Simulation summary

* face-centered cubic Rh: RPBE + Boltzmann transport EMFP at 295 K (ρλ product / phonon-limited resistivity) 6.68 nm, current-weighted electron mean free path at 295 K 7.29 nm
* 6-atom W nucleus on low-cristobalite SiO2(101) covered with 4.9 NH2 per nm², most favorable adsorption geometry found, cluster unreacted with the surface: rev-vdW-DF2 (remark: the same calculation in r2SCAN+rVV10 missed its lab check; may include a change of the surface itself; rests on an intact structure that is metastable against reacting with the surface; the surface is metastable, as it has a lower form) cluster binding energy per atom vs. separated adatoms on the surface (positive = bound) 4.21 eV, single-atom removal energy, referenced to an isolated adatom on the surface 5.39 eV, E/atom above the bulk metal 3.29 eV, cluster binding energy per atom with respect to atoms in vacuum (> 0 if bound) 5.44 eV, energy cost of dividing into two surface-bound clusters with 4 and 2 atoms 6.18 eV, energy cost of dividing into two surface-bound clusters with 3 and 3 atoms 6.43 eV
* an isolated pair of neutral Ga and Ru atoms, lowest electronic state found, classical scattering by the repulsive part of the potential, by centre-of-mass energy: scalar-relativistic MP2 (remark: not checked against measurements; less sure, as one determinant describes the pair poorly) σMT(E = 100 eV) 4.20 Å²
* gas-phase abstraction TS for MoO2Br2 + H → MoO2Br + HBr, doublet reaction channel: ωB97X-D3(BJ) magnitude of ν_imag 315 cm^-1, length of the additional Mo-H bond between the two reactants 1.88 Å, Mayer bond order (MBO) of the additional Mo–H bond linking the reactants 0.50, overall charge on the first reactant's atoms by Hirshfeld (stockholder) partitioning 0.00 e, sum of atomic spin populations over the first reactant 0.73
* a Si dangling bond (backed by two C and one N) near the interface of nitrided SiO2 on 4H-SiC(11-20), 0.6 Å into the 4H-SiC from interface 2, total charge -1, reaction: Si-H → bare Si + H in a nearby bond: DFT (r2SCAN) (remark: one path at one site in one model; the bonds that change differ from those named; the same calculation in HSE06 missed its lab check) Ea,rev 0.22 eV
* gaseous ZrCl3(OAc), name: (acetato)trichlorozirconium: ωB97M-V//ωB97X-D3(BJ) (remark: not checked against measurements) ionization energy without geometry relaxation 11.34 eV, ionization energy (adiabatic) 10.32 eV, electron affinity (vertical) 0.84 eV, EA_ad 1.35 eV, first VDE of the corresponding monoanion 1.88 eV
* In-doped tetragonal PbTiO3 (In on the Ti site at a head-to-tail 90° (101) domain wall), charge: -1, defect position (nonpolar parent cell): (0.5, 0.5, 0.5), domain-wall area per defect: 89 Å²: r2SCAN+rVV10 (remark: not checked against measurements; a lower bound) energy barrier for moving the defect-free domain wall over the same wall area 0.043 eV
* wurtzite GaN, H-B pair (H_{i}–B_{Ga}), charge +1, Cs symmetry, local vibrational mode: the highest of 13, mainly a stretch of N-H: HSE06 at r2SCAN's lattice harmonic vibrational wavenumber 3587 cm^-1